Simulation summary

Formula & Case & Functional & Remark & Segregation energy from a substitutional site in bulk Ru (negative if bound) [eV] \\
\hline
W at the Σ13 (31-40)[0001] symmetric tilt grain boundary in hcp Ru & substitutional at the most open Ru site, one solute per 0.83 nm² & DFT-r2SCAN & this method missed its lab check & -0.28 \\